Simulation summary

According to r²SCAN, La3Mg2Zn7 (R-3m) has an imaginary part of the interband dielectric function at 0.5 eV of 84, an imaginary part of the interband dielectric function at 0.75 eV of 64, an imaginary part of the interband dielectric function at 1 eV of 45, an imaginary part of the interband dielectric function at 1.25 eV of 37, an imaginary part of the interband dielectric function at 1.5 eV of 26 and an imaginary part of the interband dielectric function at 2 eV of 19.

According to r2SCAN+rVV10, SrLaCuTe3 (Cmcm) has a shortest Cu–Te bond length of 2.64 Å, a shortest La–Te bond length of 3.17 Å and a shortest Sr–Te bond length of 3.34 Å.

At the HSE06 level, C7H6Br2N4Zn (P21/c) shows a calculated bandgap of 4.23 eV.

According to r²SCAN, the Zr-Nb-Ru compound ZrNb5Ru6 (#10) has a shortest Nb–Ru bond length of 2.66 Å, a shortest Zr–Ru bond length of 2.68 Å and a closest Nb–Nb contact distance of 2.72 Å.

At the r²SCAN level, europium hafnium oxide (EuHfO3) (#74) shows a DOS effective mass md* of the conduction band of 0.32 m₀, an effective density of states for electrons at room temperature of 4.6e+18 cm^-3, a gap to the next-higher conduction band in the same spin channel of 0.27 eV, an energy separation to the opposite-spin conduction band minimum of 0.24 eV, a valence-band density-of-states effective mass of 35 m₀ and an effective valence band density of states (300 K) of 5.2e+21 cm^-3.

According to r²SCAN, ScCoSr2AsO3 (#129) has a cobalt 3d occupation number per atom of 8.0, an occupied Co 3d band center relative to the Fermi level of -1.86 eV, a scandium 3d occupation number per atom of 1.3, an occupied Sc 3d band center relative to the Fermi level of -4.60 eV, an arsenic 4s occupation number per atom of 1.7 and an occupied As 4s band center relative to the Fermi level of -11.72 eV.

According to r2SCAN with spin–orbit coupling, rhodium vanadium sulfide (RhV2S4) (#12) has a MCA constant of 0.25 MJ/m³ and a magnetic anisotropy ΔE of 0.089 meV per magnetic atom.

At the r²SCAN level, the La-Zn-Al compound LaZn2Al5 (#71) shows an EFG Vzz (La) of -3.49 ×10²¹ V/m², an asymmetry parameter of the electric field gradient at La of 0.96, a magnitude of e²qQ/h at the La site of 17.4 MHz, a maximum lanthanum nuclear quadrupole resonance (NQR) frequency of 3.36 MHz, an EFG Vzz (Zn) of 0.69 ×10²¹ V/m² and an asymmetry parameter of the electric field gradient at Zn of 0.47.

According to r2SCAN+rVV10, KLi2O3H3 (#11) has a Pugh's ratio B/G of 1.85, a longitudinal wave velocity of 5.70 km s⁻¹, a speed of sound (transverse waves) of 3.20 km s⁻¹, a vm of 3.56 km s⁻¹, a Debye temperature TD of 506 K and a minimum lattice contribution to the thermal conductivity of 1.5 W m⁻¹ K⁻¹.

At the r²SCAN level, magnesium cadmium uranium oxide (MgCd2UO6) (#14) shows a b-axis electron effective mass of 34 m₀ and a me* at 22° from the (100) plane normal of 43 m₀.

According to r²SCAN, Y3CBiN (P-3m1) has a N(EF) including spin-orbit coupling of 0.27 per eV per atom.

According to r2SCAN+U+rVV10 shifted to the HSE06 gap, strontium vanadium chloride (Sr2VCl6) (#14) has a refractive index at 589 nm for light polarized at 25° to a of 1.79, a refractive index at 589 nm at 59° to the c axis of 1.80 and a b-axis refractive index at 589 nm of 1.80.

According to r2SCAN+rVV10, cesium rubidium cadmium chloride (CsRb2Cd2Cl7) (#139) has an E_form of -1.92 eV atom⁻¹.

At the r²SCAN level, the Ti-Cu-Zn compound Ti2CuZn3 (#25) shows an E_form of -0.20 eV atom⁻¹.

At the r²SCAN level, Cs2Al2O7H6 (#41) shows a hydrogen 1s occupation number per atom of 0.3 and a VBM-referenced center of mass of the occupied H 1s partial DOS of -5.36 eV.

According to r²SCAN, Zr2GaSi (Amm2) has a ρλ product along the least favorable axis of 29.5 ×10⁻¹⁶ Ω m².

According to r²SCAN, the Cu-Sn compound CuSn4 (#139) has a plasma energy of 8.50 eV, a r.m.s. Fermi speed of 11.8 ×10⁵ m/s, an electrical resistivity times electron MFP of 8.65 ×10⁻¹⁶ Ω m², a minimum plasma energy ħω_p of 8.48 eV, a highest plasma frequency ωp in any direction of 8.54 eV and a ρλ along the most favorable axis of 8.49 ×10⁻¹⁶ Ω m².

At the r²SCAN level, samarium palladium oxide (Sm2PdO4) (#64) shows a hole effective mass along [001] of 1.4 m₀, a mh* (∥ b) of 1.4 m₀ and a hole effective mass along [100] of 49 m₀.

According to r²SCAN, CdCu2SiSe3S (#8) has a Pugh's ratio B/G of 2.59, a longitudinal wave velocity of 4.54 km s⁻¹, a speed of sound (transverse waves) of 2.29 km s⁻¹, a vm of 2.57 km s⁻¹, a Debye temperature TD of 275 K and a minimum lattice contribution to the thermal conductivity of 0.66 W m⁻¹ K⁻¹.

According to r2SCAN+rVV10, C4H5O3F3 (#2) has an electron effective mass at 9° from [101] of 5.9 m₀ and an electron effective mass at 17° from [10−1] of 20 m₀.

At the r2SCAN+rVV10 level, Zr5P2S4 (#166) shows an imaginary part of the interband dielectric function at 0.5 eV of 59, an imaginary part of the interband dielectric function at 0.75 eV of 29, an imaginary part of the interband dielectric function at 1 eV of 22, an imaginary part of the interband dielectric function at 1.25 eV of 28, an imaginary part of the interband dielectric function at 1.5 eV of 30 and an imaginary part of the interband dielectric function at 2 eV of 21.

According to r2SCAN+rVV10 shifted to the HSE06 gap, K2AgLaBr6 (P21/c) has a refractive index n (λ → ∞) of 1.83, an electronic part of the relative permittivity (εel) of 3.33, a 589 nm refractive index of 1.87, a Δn(λ → ∞) of 0.013, a birefringence at 589 nm of 0.015 and an Abbe's number of 28.

According to r2SCAN+rVV10, Ga2TeSe4 (#87) has a ΔE(VB1–VB2) of 0.85 eV.

According to r²SCAN, Ti2Al3 (P4/m) (remark: metallic, and in good metals electrons carry most of the heat) has an electronic thermal conductivity from the Wiedemann–Franz law at room temperature of 26 W m⁻¹ K⁻¹, a Pugh's ratio B/G of 1.36, a longitudinal wave velocity of 7.97 km s⁻¹, a speed of sound (transverse waves) of 4.85 km s⁻¹, a vm of 5.36 km s⁻¹, a Debye temperature TD of 634 K and a minimum lattice contribution to the thermal conductivity of 1.6 W m⁻¹ K⁻¹.